DFT results

We ran DFT-PBEsol on SrMg5TeSe5 in P1 and found that its harmonic average of the effective mass of holes over crystal directions is 0.385 mₑ and its SrMg<sub>5</sub>Te<sub>6</sub>–SrMg<sub>5</sub>Se<sub>6</sub> mixing energy (C2/m endmembers as reference) is 14.27 meV/atom.
We ran r²SCAN+D3(BJ)-ATM+SOC on Ba<sub>2</sub>PN<sub>3</sub> in P-1 (remark: doubtful) and found that its harmonic average of the effective mass of holes over crystal directions is 1.730 mₑ.
We ran DFT-r2SCAN on TlHgInBr<sub>6</sub> in P312 and found that its harmonic average of the effective mass of holes over crystal directions is 0.824 mₑ, its polycrystalline shear modulus in the Voigt-Reuss-Hill approximation is 4.72 GPa, its E<sub>Hill</sub> is 12.97 GPa, its elastic stiffness coefficient c<sub>11</sub> is 33.70 GPa, its elastic stiffness coefficient c<sub>12</sub> is 21.12 GPa and its elastic stiffness coefficient c<sub>13</sub> is 12.99 GPa.
When Li<sub>2</sub>PbGeS<sub>2</sub>Se<sub>2</sub> in P2 is calculated with DFT-r2SCAN, the harmonic average of the effective mass of holes over crystal directions is 0.636 mₑ.
When Mg<sub>4</sub>SiGeO<sub>8</sub> in F-43m is calculated with mTASK, the harmonic average of the effective mass of holes over crystal directions is 2.174 mₑ.
When SnPb<sub>5</sub>S<sub>3</sub>Te<sub>2</sub>Se in Cm is calculated with mBJ (remark: doubtful), the harmonic average of the effective mass of holes over crystal directions is 0.247 mₑ.
When In2Al5GaB2P10 in Cm is calculated with DFT-r2SCAN, the harmonic average of the effective mass of holes over crystal directions is 0.341 mₑ.
When Ag<sub>3</sub>VSe<sub>4</sub> in P-43m is calculated with DFT (LDA), the harmonic average of the effective mass of holes over crystal directions is 0.650 mₑ.
We ran DFT-r2SCAN on Fe<sub>3</sub>AlInSi<sub>3</sub> in P-1 (remark: doubtful: the gap is so narrow that the bands may be inverted) and found that its harmonic average of the effective mass of holes over crystal directions is 0.583 mₑ.
We ran DFT-PBEsol on Ag<sub>2</sub>Zn<sub>2</sub>AlGaTe<sub>6</sub> in P1 (remark: doubtful: the gap is so narrow that the bands may be inverted) and found that its harmonic average of the effective mass of holes over crystal directions is 0.589 mₑ.
We ran TASK on RbMgP in P4/nmm and found that its harmonic average of the effective mass of holes over crystal directions is 0.859 mₑ.
When RbLi2F3 in No. 71 is calculated with DFT-r2SCAN, the harmonic average of the effective mass of holes over crystal directions is 2.307 mₑ.
We ran MVS on an atomically thin sheet of LiH<sub>2</sub>N in C2/c (2 monolayers) and found that its harmonic average of the effective mass of holes over crystal directions is 1.046 mₑ.
We ran DFT-PBEsol on CdZn4S3Te2 in Imm2 and found that its harmonic average of the effective mass of holes over crystal directions is 0.505 mₑ, its polycrystalline shear modulus in the Voigt-Reuss-Hill approximation is 24.87 GPa, its E<sub>Hill</sub> is 65.79 GPa, its Hill-averaged Poisson ratio is 0.323 and its longitudinal sound velocity v<sub>l</sub> (polycrystalline) is 4.306 km/s.
When Rb<sub>2</sub>Tl<sub>4</sub>TaNbSe<sub>8</sub> in P-42m is calculated with DFT-r2SCAN, the harmonic average of the effective mass of holes over crystal directions is 0.598 mₑ and the optical transition energy (median) is 4.610 eV.
We ran optB88-vdW on YInCu<sub>2</sub>Sn<sub>2</sub>S<sub>6</sub> in C2 and found that its harmonic average of the effective mass of holes over crystal directions is 0.965 mₑ.
We ran DFT-HSE06 on Cu4C4N4TeSeS2 in No. 8 and found that its harmonic average of the effective mass of holes over crystal directions is 0.557 mₑ and its Cu<sub>2</sub>C<sub>2</sub>N<sub>2</sub>SeS–Cu<sub>2</sub>C<sub>2</sub>N<sub>2</sub>TeS mixing energy (Pm endmembers as reference) is 1.441 meV/atom.
When Na<sub>2</sub>Pb<sub>2</sub>S<sub>3</sub> in C2/m is calculated with DFT (LDA), the harmonic average of the effective mass of holes over crystal directions is 0.400 mₑ.
When La<sub>4</sub>Cs<sub>4</sub>Se<sub>3</sub>STe<sub>4</sub> in R3m is calculated with DFT-PBEsol, the harmonic average of the effective mass of holes over crystal directions is 0.556 mₑ, the polycrystalline shear modulus in the Voigt-Reuss-Hill approximation is 16.67 GPa, the E<sub>Hill</sub> is 42.34 GPa, the elastic stiffness coefficient c<sub>11</sub> is 54.25 GPa, the elastic stiffness coefficient c<sub>12</sub> is 17.28 GPa and the elastic stiffness coefficient c<sub>13</sub> is 20.16 GPa.
We ran DFT-HSE06 on AuPO<sub>4</sub> in C2/c and found that its harmonic average of the effective mass of holes over crystal directions is 2.135 mₑ.
When Be<sub>2</sub>Zn<sub>2</sub>TeSe<sub>3</sub> in Pm is calculated with DFT-PBEsol, the harmonic average of the effective mass of holes over crystal directions is 0.323 mₑ, the polycrystalline shear modulus in the Voigt-Reuss-Hill approximation is 35.42 GPa, the E<sub>Hill</sub> is 90.13 GPa, the maximum zone-centre vibrational frequency of the computational cell is 502.5 1/cm, the BeZnTe<sub>2</sub>–BeZnSe<sub>2</sub> mixing energy (Pmc21 endmembers as reference) is 31.01 meV/atom and the Hill-averaged Poisson ratio is 0.272.
When Mg<sub>2</sub>SeI<sub>2</sub> in R-3m is calculated with rev-vdW-DF2, the harmonic average of the effective mass of holes over crystal directions is 0.557 mₑ.
When CsRb<sub>3</sub>Li<sub>4</sub>Si<sub>2</sub>O<sub>8</sub> in P1 is calculated with DFT-PBEsol (remark: doubtful), the harmonic average of the effective mass of holes over crystal directions is 3.632 mₑ.
We ran DFT-PBEsol on Li12TaBi3O16 in R3m (remark: doubtful) and found that its harmonic average of the effective mass of holes over crystal directions is 2.533 mₑ.
When ordered NaSe<sub>0.5</sub>S<sub>0.5</sub> in P6<sub>3</sub>mc is calculated with mTASK, the harmonic average of the effective mass of holes over crystal directions is 1.141 mₑ.
We ran vdW-DF2 on Ga3Al3SbP2As3 in Cm and found that its harmonic average of the effective mass of holes over crystal directions is 0.117 mₑ and its GaAlPAs–GaAlSbAs mixing energy (R3m endmembers as reference) is 4.824 meV/atom.
When Ir<sub>2</sub>As<sub>2</sub>TeSe in P2<sub>1</sub> is calculated with HLE16, the harmonic average of the effective mass of holes over crystal directions is 0.383 mₑ and the optical transition energy (median) is 2.825 eV.
We ran EV93 on BaTiAsPO<sub>8</sub> in P3 and found that its harmonic average of the effective mass of holes over crystal directions is 3.292 mₑ.
When K2HSBr in P21/m is calculated with DFT-PBEsol, the harmonic average of the effective mass of holes over crystal directions is 1.697 mₑ, the polycrystalline shear modulus in the Voigt-Reuss-Hill approximation is 6.32 GPa, the E<sub>Hill</sub> is 16.64 GPa, the Hill-averaged Poisson ratio is 0.316 and the longitudinal sound velocity v<sub>l</sub> (polycrystalline) is 3.190 km/s.
We ran HSE06+D3 on H<sub>2</sub>P<sub>2</sub>ZrO<sub>6</sub> in P-3 (remark: doubtful) and found that its harmonic average of the effective mass of holes over crystal directions is 1.893 mₑ.
We ran DFT-PBEsol on KRb3CdP2 in No. 160 and found that its harmonic average of the effective mass of holes over crystal directions is 2.458 mₑ, its polycrystalline shear modulus in the Voigt-Reuss-Hill approximation is 7.47 GPa, its E<sub>Hill</sub> is 19.38 GPa, its maximum zone-centre vibrational frequency of the computational cell is 340.9 1/cm, its Rb<sub>4</sub>CdP<sub>2</sub>–K<sub>4</sub>CdP<sub>2</sub> mixing energy (R-3m endmembers as reference) is 5.555 meV/atom and its Hill-averaged Poisson ratio is 0.297.
We ran DFT-r2SCAN on Li<sub>4</sub>ZnN<sub>2</sub> in R-3m and found that its harmonic average of the effective mass of holes over crystal directions is 1.218 mₑ.